Simulation summary

[TASK on r2SCAN+rVV10 geometries] orthorhombic (Pca2_1) Hf0.5Zr0.5O2(001) ferroelectric capacitor with Ti-terminated TiN(111) electrodes at zero bias, 8 cation planes thick, ordered alloy, rock-salt TiN strained to fit the film, single domain, polarization counted from cubic fluorite, with Si in place of all the outermost cations at its top interface, polarized away from the top interface (remark: the same calculation in HSE06 missed its lab check; an interface reacted; the film became distorted at an interface): Schottky barrier for electrons ΦBn (P away from the contact) = 1.77 eV, electron barrier Φe at the interface with positive bound polarization charge = 0.47 eV, hole Schottky barrier height with polarization pointing away from the interface = 3.57 eV, Schottky barrier for holes ΦBp (P toward the contact) = 4.87 eV
[spin-polarized r2SCAN+rVV10 on geometries relaxed without spin] ferroelectric Pca2_1 Hf0.5Zr0.5O2(111) film sandwiched between Ru(0001) electrodes under short-circuit conditions, 6 cation planes thick, ordered alloy, hcp Ru strained to fit the film, abrupt single-domain model, polarization counted from cubic fluorite, with V in place of all the outermost cations and 1/2 O added for each outermost cation at its top interface, polarized toward the top interface (remark: the same calculation in HSE06 missed its lab check; sensitive to spin; the film became distorted at an interface): Schottky barrier for electrons ΦBn (P away from the contact) = 1.92 eV, electron barrier Φe at the interface with positive bound polarization charge = 3.01 eV, hole Schottky barrier height with polarization pointing away from the interface = 2.66 eV, Schottky barrier for holes ΦBp (P toward the contact) = 1.56 eV
[PBEsol with a finer k-mesh on r2SCAN+rVV10 geometries] a shorted capacitor of polar (Pca21) Hf0.5Zr0.5O2 (001) between Mo(110) electrodes, 8 cation planes thick, ordered alloy, bcc Mo strained to fit the film, single domain, polarization counted from cubic fluorite, with Ge in place of all the outermost cations at its top interface, polarized toward the top interface (remark: the same calculation in HSE06 missed its lab check; an interface reacted): Schottky barrier for electrons ΦBn (P away from the contact) = 1.30 eV, electron barrier Φe at the interface with positive bound polarization charge = 0.89 eV, hole Schottky barrier height with polarization pointing away from the interface = 2.71 eV, Schottky barrier for holes ΦBp (P toward the contact) = 3.12 eV
[spin-polarized r2SCAN+rVV10 on geometries relaxed without spin] shorted capacitor of tetragonal (P42/nmc) Hf0.5Zr0.5O2 (100) between O-ended RuO2(100) electrodes, 8 cation planes thick, ordered alloy, clamped to the polar phase's lattice, pseudocubic indices, fourfold axis in the plane along the polar phase's long axis, rutile RuO2 strained to fit the film, abrupt single-domain model (remark: the same calculation in HSE06 missed its lab check; an electrode reconstructed): interfacial EC − EF (top and bottom average) = 2.83 eV, (Φp,top + Φp,bottom)/2 = 1.96 eV